First-principles data

We ran LAK on B1 lutetium monosulfide (remark: not checked against measurements) and found that its spin-summed Fermi surface area is 32.6 Å⁻², its vF (Fermi-surface average) is 10.5 ×10⁵ m/s and its density of states at the Fermi level is 0.405 states/(eV atom).

When an O atom (bonded to 1 In and 2 Ga; 3.65 Å from the defect) at an O vacancy holding two H (charge +2; as one H on metal and a hydroxyl; the missing O was bonded to 1 Ga and 2 Zn; nearest metals Ga at 2.1 Å, Zn at 2.2 Å, Zn at 2.5 Å, Zn at 3.3 Å and Ga at 3.9 Å) in low-density a-InGaZnO₄ (ρ = 5.53 g/cm³) is calculated with r²SCAN (remark: such values missed their lab check; a learned potential made the glass), the ¹⁷O quadrupole coupling constant (C_Q) is 4.47 MHz and the EFG tensor asymmetry is 0.49.

We ran ωB97X-D3(BJ) on gaseous acac⁺ (singlet, rearranged, cation of: the neutral radical of the acetylacetonato ligand) and found that its algebraically smallest Hirshfeld charge of an individual oxygen atom is -0.19 e and its most positive stockholder (Hirshfeld) charge of any O atom is 0.03 e.

We ran PBE0-D3(BJ) on gaseous [Sr(OiPr)2]2 and found that its permanent dipole moment is 9.67 D, its E_HOMO is -5.51 eV, its calculated HOMO/LUMO gap, ΔEH-L is 4.17 eV, its zero-point vibrational energy is 1017.8 kJ mol⁻¹, its standard entropy S° at 298 K is 766 J/(mol K) and its harmonic vibrational frequency of the most intense IR band is 1192 cm^-1.

We ran LDA on tetragonal (P42/nmc) HfO₂ co-doped with 3.12 at.% Sc and 3.12 at.% Nb (cation basis) (stress-free, one quasi-random Hf30ScNbO64 cell) (remark: not checked against measurements) and found that its smallest of the three pseudocubic lattice parameters is 5.000 Å, its middle pseudocubic lattice parameter is 5.001 Å and its pseudocubic long-axis length is 5.100 Å.

When a 6-layer stack of H-MoTe2 in AbA BcB CaC AbA BcB CaC stacking (sites lettered from the bottom, anions in capitals) is calculated with r2SCAN+rVV10 (remark: not checked against measurements), the CBM weight on layer 5 from the bottom is 1 % and the CBM weight on layer 6 from the bottom is 0.00 %.

We ran rev-vdW-DF2//r2SCAN+rVV10 on the reaction Ga(HCOO)* + HCOOH(g) → Ga(HCOO)2* + H* (on O) at a top Ga atom (originally bonded to 3 O) on Ga₂O₃(010) (β phase, bare surface) (1.37 nm² cell) (remark: not checked against measurements; a state may be metastable; the surface is metastable, as it has a lower form) and found that its reaction energy for uptake of the ligand is -2.40 eV.

We ran ωB97M-V/SMD//B3LYP-D4 on the aqueous cleavage of the Ge-H bond of GeH3-H by HF (3 further explicit waters, etchant at 1 mol/L, direct path with no adduct) (remark: this method missed its lab check; ωB97M-V's barriers for Ge and SiGe are far above those from measured etch rates) and found that its ΔG‡(25 °C, largest rise from reactants or any earlier minimum) is 142.5 kJ mol⁻¹, its log10 of the Eyring rate constant per bond (s⁻¹) at 25 °C and 1 M etchant is -12.2 and its per-bond log_10(k_TST/L mol⁻¹ s⁻¹) at 25 °C in the dilute limit is -12.2.

When the gas-phase dissociative electron attachment e⁻ + ZrCl3(OEt) → ZrCl2(OEt) + Cl⁻ is calculated with ωB97M-V//ωB97X-D3(BJ) (remark: not checked against measurements), the 0 K thermochemical limit for the reaction is 1.40 eV.

We ran one-shot HSE06 on r2SCAN+rVV10 orbitals and geometries on a substrate-free HfO₂ film with a thickness of 6 cation layers, cut parallel to the (001) plane of the polar Pca21 crystal (polar axis c, with 4 H2O taken up on each face per 26 Å² cell, faces named by its polarization as cut) (remark: the same calculation in r2SCAN+rVV10 missed its lab check; the film left that phase as it relaxed, and what it became depends on the search; rough, as the bare film leaves this phase) and found that its energy of adsorption on the initially bare film, per H₂O (negative when energetically favoured) is -0.889 eV.

We ran PBE0-D3(BJ)/SMD//B3LYP-D4 on HF + SiH(OH)₂(NHSiH₃) → SiH₃(NH₂) + SiHF(OH)₂ (in water) (undissociated molecules at 1 mol/L in pure water, no explicit solvent) (remark: checked against only a few measurements; the continuum hydrates HF too weakly) and found that its reaction free energy at 25 °C is -69.2 kJ mol⁻¹.

When MgCp2 adsorbed on bare Si0.5Ge0.5(100), with buckled dimers (p(2×2)) (coverage 0.82 per nm², intact) is calculated with ωB97M-V//r2SCAN+rVV10 (remark: the same calculation in r2SCAN+rVV10 missed its lab check; partly dissociated, with a bond stretched by over 18%; one random arrangement of the alloy), the adsorption energy, defined as E(adsorbate/surface) − E(surface) − E(free adsorbate) is -2.10 eV.

When the etch step (*Ge)3GeH + HCl(g) → (*Ge)2GeHCl + *GeH (HCl breaking the Ge-Ge back bond) on H-terminated Ge(111) (one H per surface Ge atom) (1.25 nm² cell) is calculated with r2SCAN+rVV10 (remark: not checked against measurements), the binding energy of the reactant to the surface (negative if bound) is -0.14 eV and the product energy relative to the separated reactants is 0.35 eV.

We ran r2SCAN+rVV10 on the reaction Hf(MeCp)2Me2 → C14H19Hf* + H* (by C-H scission; Hf(MeCp)2Me2 = dimethylbis(methylcyclopentadienyl)hafnium) on bare Pt(111) (1.07 nm² cell) (remark: not checked against measurements; its electronic state is in doubt) and found that its reaction energy from the separated reactants to the adsorbed products is -2.70 eV.

We ran r2SCAN+rVV10 on the reaction Co(Me2amd)* + Cl* → Co vacancy + CoCl(Me2amd)(g) (Me2amd = N,N'-dimethylacetamidinate) at a top Co atom (originally bonded to 5 Cl) on CoCl₂ surface with (101̄4) orientation (1.49 nm² cell) (remark: not checked against measurements; another spin state is close in energy) and found that its desorption energy (E_des) of the etch product is 2.76 eV.

We ran r2SCAN+rVV10 on the reaction BuSH → SBu* + H* (by S-H scission; BuSH = butanethiol) on native oxide of Co metal (wurtzite CoO(0001) model, 5.7 bridging OH groups per nm²) (1.40 nm² cell) (remark: an unconfirmed saddle) and found that its Bader atomic charge of the Co atom taking part in the reaction, at the transition state is 1.25 e, its Bader atomic charge of the O atom taking part in the reaction, at the transition state is -1.22 e, its Bader atomic charge of the S atom taking part in the reaction, at the transition state is -0.06 e and its Bader atomic charge of the H atom taking part in the reaction, at the transition state is 0.03 e.

When a C atom (in C2H8NSi; bonded to 3 H and N; one of 2 alike) of the adsorbed product of the step O-SiH(NMe2)2* → O-SiH2(NMe2)* + MeN=CH2 (earlier: SiH(NMe2)3 binds at O-H and loses NMe2 as HNMe2) on α-cristobalite SiO2(101) with 4.9 single silanols per nm² (coverage 0.61 per nm²) is calculated with r2SCAN ΔSCF on r2SCAN+rVV10 geometries (remark: not checked against measurements; the product may have lower forms), the ΔEB(C 1s) relative to gas-phase 3DMAS (C bound to 3 H and N) is 0.29 eV, the C 1s core-level shift in the initial-state approximation, referenced to C bonded to 3 H and N in gaseous HSi(NMe2)3 is 0.85 eV and the final-state (screening) part of the C 1s shift (relative to C bonded to 3 H and N in gaseous SiH(NMe2)3) is -0.56 eV.

When gaseous Sn(SiH3)4⁻ (doublet, anion of: tetrakis(silyl)tin) is calculated with ωB97X-D3(BJ), the ZPE correction is 2.604 eV.

When the 4-formula-unit perovskite SrTiO₃ cell containing 1 Bi and 1 Li in place of Sr atoms (lowest arrangement found, stress-free, space group Pm, pseudocubic axes a ≤ b ≤ c, single domain at 0 K and fixed strain) is calculated with PBEsol (remark: the same calculation in r2SCAN+rVV10 missed its lab check; the cell is polar, so this may be a frozen ferroelectric's response; omits the quantum motion that keeps real SrTiO3 non-polar), the lowest principal static k-value is 29.1, the intermediate principal value of the static permittivity tensor is 88.3 and the maximum static dielectric eigenvalue ε_max is 93.0.

We ran rev-vdW-DF2 on outdiffusion of atomic oxygen at the nickel/silicon-terminated NiSi(111) surface (axes b < a < c, the most weakly bound atom of an adsorbed layer of 5.2 O atoms/nm² (4 per cell), with the others left on the surface, from its most stable site 2.15 to 4.3 Å deep to that up to 2.15 Å deep) (remark: not checked against measurements; the layer reconstructs the surface, and other reconstructions may be lower; a lower route may have been missed) and found that its Ea (overall, without ZPE) is 1.02 eV, its ΔE_ZPE (transition state minus initial state) is -0.03 eV and its frequency factor at 300 °C is 9.6e+12 s⁻¹.

When atomic F adsorbed on Ir(211) precovered with 5.5 F per nm² (1.09 nm² cell) is calculated with r2SCAN+rVV10//rev-vdW-DF2 (remark: the same calculation in rev-vdW-DF2 missed its lab check on clean surfaces), the energy of adsorption (negative = exothermic) is -3.30 eV and the E_ads − E_ads(clean surface), positive if weaker is 0.89 eV.

We ran HSE06 on interstitial F in MgO [Fm-3m] (in the lowest form on its migration path) (remark: not checked against measurements) and found that its charge-state +1 relaxation volume, Fermi level pinned to the valence band edge is 15.1 Å^3 and its charge-state +1 relaxation volume, Fermi level pinned to the conduction band edge is 25.5 Å^3.

We ran r2SCAN+rVV10 on aluminum-doped Hf₀.₅Zr₀.₅O₂ in the polar Pca2_1 phase, Al on 6.25% of cation sites with compensating V_O on 1.56% of O sites ((001) film at -3% biaxial strain, one quasi-random Hf15Zr15Al2O63 cell, uniform polarization reversal with oxygen crossing the cation planes, through Pbcm) and found that its volume per cation at the transition state is 31.79 Å^3 and its calculated band gap (at the transition state) is 3.77 eV.

When the reaction Mo((CH3)3CN)2(N(CH3)2)2* → Mo((CH3)3CN)2(N(CH3)2)* + N(CH3)2* on Si-terminated tetragonal MoSi2(112) precovered with 15.7 Si per nm² (1.65 nm² cell) is calculated with rev-vdW-DF2 (remark: this method missed its lab check on clean surfaces' barriers; the surface itself rearranges; the layer rearranges into a lower form than its reference; the search may have missed a lower arrangement of the layer; the layer is metastable; the clean surface was searched harder than the layer; it binds differently on the clean surface), the coverage-induced shift of the transition-state energy from its clean-surface value, both relative to the gas phase is 0.29 eV.

When a shorted capacitor of wurtzite AlN (0001) between Ni-ended NiAl(001) electrodes (8 cation planes thick, CsCl-type NiAl strained to fit the film, abrupt single-domain model) is calculated with r2SCAN+rVV10 (remark: not checked against measurements), the principal strain ε_min of the electrode constrained to the film lattice (negative if compressive) is -6.0 % and the maximum principal strain of the electrode matched to the film (tensile positive) is -5.0 %.

We ran HSE06 on an O vacancy with 2 N in place of 2 O beside it near the interface of amorphous SiO2 on amorphous InGaZnO4 (1.2 Å into the amorphous InGaZnO4 from interface 2) (remark: one site in one model) and found that its net magnetic moment (spin only) in charge state -1 is 1 Bohr magnetons and its largest atomic Hirshfeld spin population, on In, charge state -1 is 0.29 Bohr magnetons.

We ran HISS on the oxygen vacancy (V_O) close to the interface of gallium-terminated GaAs(001) with Al₂O₃ (1.1 Å into the amorphous Al2O3 from interface 1, the upper cation-terminated (001) face of GaAs against Al2O3, total charge +1, reaction: H in the O vacancy → the vacancy + H on a nearby anion) (remark: one path at one site in one model; not checked against measurements) and found that its forward reaction barrier is 1.51 eV, its activation energy for the reverse reaction, Ea,r is 0.70 eV and its reaction energy (negative = exothermic) is 0.81 eV.

When the hydrogen-transfer step H₂O₂* + Me-amd* → OOH* + HMe-amd* over Ni(111) (HMe-amd: N,N'-dimethylacetamidine, Me-amd: N,N'-dimethylacetamidinate) is calculated with harmonic transition-state theory on optB88-vdW//rev-vdW-DF2 (remark: the same calculation in rev-vdW-DF2 missed its lab check on barriers; a reactant or product has no intact minimum), the log₁₀(k1/s⁻¹), forward step, per site with θ = 1 for each adsorbed reactant, T = 200 °C is 12.5, the log₁₀(k1/s⁻¹), forward step, per site with θ = 1 for each adsorbed reactant, T = 300 °C is 12.4 and the log₁₀(k1/s⁻¹), forward step, per site with θ = 1 for each adsorbed reactant, T = 400 °C is 12.3.

When β-Ga₂O₃ (space group C2/m) doped with 6.3×10²⁰ cm⁻³ Zr substituting for 1.67% of the Ga (periodic array of neutral dopants, site beside 6 O, at the undoped r2SCAN lattice, no spin-orbit coupling) is calculated with TASK on r2SCAN geometries (remark: not checked against measurements), the Fermi energy EF above the conduction-band minimum (CBM) is 0.762 eV.

We ran rev-vdW-DF2 on the elementary step SiHCl₃* + * → SiHCl₂* + Cl* on tetragonal WSi₂(112) with Si termination and found that its r(Si···Cl) of the scissile bond in the transition structure is 2.20 Å, its imaginary frequency of the transition state (magnitude, rigid slab) is 58 cm^-1, its net Bader charge of the adsorbate at the transition state is -0.36 e and its ΔE_ZPE‡ for the forward reaction is -0.03 eV.

When a Cl atom (bonded to Ga; accepting 2 H bonds from O) of intact adsorbed GaCl on hydroxylated α-Al2O3(0001), with 15.3 bridging OH per nm² (coverage 0.73 per nm²) is calculated with HSE06 ΔSCF on r2SCAN+rVV10 geometries (remark: its lab check passed, but had no case like this; partly dissociated, with a bond stretched by over 18%), the Cl 2p3/2 BE (vs. E_vac of the adsorbate-free surface, one-point calibration to experiment) is 201.59 eV.

We ran r²SCAN on Re at the Σ3 (111)[1-10] symmetric tilt grain boundary in bcc Mo (substituting on the most compressed Mo site, one solute atom per 0.69 nm²) (remark: this method missed its lab check) and found that its E_seg vs. substitutional solute in bulk Mo (E_seg < 0: segregation favored) is -0.48 eV.